Simulation summary

| formula | space group | system | functional | remark | ¹¹⁹Sn isotropic hyperfine parameter [MHz] | A_dip(¹¹⁹Sn) (A∥ = A_iso + 2A_dip) [MHz] |
|---|---|---|---|---|---|---|
| diamond cubic Si | Fd-3m | Sn on Si's site next to a vacancy of Si, charge 0, spin 1, about D3d symmetry, nucleus: Sn with 6 Si at 2.86 Å, part of the defect, 2.86 Å from the atom with the most spin | DD-PBE0 on HSE06 geometries | the ground state is unsure; the isotropic part lacks core polarization | 340 | -5.16 |
| rutile SnO2 | - | Sn-site Mg (MgSn), charge +1, spin 3/2, about Cs symmetry, nucleus: Sn with 6 O at 2.01 to 2.16 Å, 2.16 Å from the atom with the most spin, mean of 2 alike | DD-PBE0 on HSE06 geometries | a lower, rearranged state exists; the ground state is unsure; the isotropic part lacks core polarization | 48.2 | 1.78 |